DFT results

compound & system & method & remark & result \\
\hline
clean TiN(100) surface & reaction RuCpEt(CO)2 → C9H9O2Ru* + H* (by C-H scission, with the H going to the surface's N; RuCpEt(CO)2 = dicarbonyl(cyclopentadienyl)(ethyl)ruthenium), slab cell with a surface area of 1.16 nm² & r²SCAN+rVV10 & this method missed its lab check on barriers & activation barrier relative to the adsorbed state 1.64 eV; saddle-point energy relative to the isolated reactants -0.11 eV \\
monoclinic HfO2(001) (aminated, bridging NH2: 3.8 nm⁻², bridging OH: 3.8 nm⁻²) & reaction Mo(CO)6 → MoC6O6* (in which its C bonds to the surface's O), slab cell with a surface area of 1.06 nm² & ωB97M-V//r²SCAN+rVV10 & r2SCAN+rVV10 missed its lab check on barriers; the slab has a lower form & activation barrier relative to the adsorbed state 0.73 eV; saddle-point energy relative to the isolated reactants 0.03 eV \\
pristine Ru(0001) & reaction C3H4F3S* → C3H3F3 + SH* at a full inhibitor layer of CF3C2H4SH (bound by CF3C2H4SH → C3H4SF3* + ½ H2; 5.7 per nm²), slab cell with a surface area of 1.57 nm² & RPBE//r²SCAN+rVV10 & r2SCAN+rVV10 missed its lab check on layers' densities and losses & activation energy (E_act) 2.16 eV; energy of reaction to the adsorbed products 0.64 eV; ΔE_rxn to the separated products 0.15 eV; desorption energy of the gaseous by-product -0.49 eV \\
methylated amorphous SiO2 (a model of SiOCH), with 2.8 Si-CH3 and 1.4 OH per nm², carrying the product of O-H* + Mo(C6H6)2 → O-Mo(C6H6)(C6H6·H)* & reaction Mo(C6H6)(C6H6·H)* + H2 → MoH(C6H6)* + C6H6·H2, slab cell with a surface area of 1.45 nm² & ωB97M-V//r²SCAN+rVV10 & not checked against measurements; a lower path may exist; one patch of a glass that a learned potential made; the slab may have a lower form & activation barrier relative to the adsorbed state 1.19 eV; saddle-point energy relative to the isolated reactants 1.11 eV \\
amorphous Si3N4 with 4.3 NH2 and 4.3 NH per nm², carrying the product of N-H* + Ru(EtCp)(NC4H4) → N-Ru(EtCp)* + pyrrole & reaction Ru(EtCp)* + H2 → RuH(EtCp)* + H* (with that H on an atom that held the fragment), slab cell with a surface area of 1.16 nm² & r²SCAN+rVV10 & not checked against measurements; a higher saddle may lie on the way; a lower path may exist; its edge-sharing tetrahedra may be unusually reactive; one patch of a glass that a learned potential made; the precursor's own reaction is doubtful; the slab has a lower form & activation barrier relative to the adsorbed state 0.90 eV; saddle-point energy relative to the isolated reactants 0.81 eV \\